At the r²SCAN ΔSCF on r²SCAN+rVV10 geometries level, an Al atom (in C2H6Al; bonded to 2 C, and to 2 O of the surface) of reacted AlMe3 (split into C2H6Al (on Al and O) and CH3 (on Al)) on pristine surface of amorphous Al₂O₃ (at a coverage of 0.90/nm²) (remark: its lab check passed, but had no case like this; one small patch, and a learned potential made the glass; its calibration, in a metal, may not carry over; other products may be lower) shows an Al 2p3/2 BE (vs. E_vac of the adsorbate-free surface, one-point calibration to experiment) of 80.04 eV.